## As3 Ga5 In1 Sb3 (P3m1, No. 156)
r²SCAN results
volume: 26.8 Å³/atom

## Mg6 Te8 Zr1 (Fm-3m, No. 225)
GGA-PBEsol results
volume: 27.2 Å³/atom

## Al1 Zn3 (C2/m, No. 12), under biaxial strain of -2% in the (010) plane
r²SCAN+D4 results
remark: doubtful: the k-mesh, or the interpolation on it, may be too coarse
volume: 14.6 Å³/atom

## Al3 As2 Ga1 Sb2 (Cm, No. 8)
HSE results
volume: 25.9 Å³/atom